Calculated properties

ordered Mg0.5Cd0.5Se (#8), Li at the Cd position (Li(Cd)) (site 2 of 2), 1 out of 8 by r²SCAN → a 14.17 Å, lattice constant b 4.225 Å, cell parameter along the c axis 7.381 Å, doped-site bond distance d_avg, averaged over the 4 nearest neighbours 2.554 Å, atomic volume change ΔΩ/Ω0 -1.125 %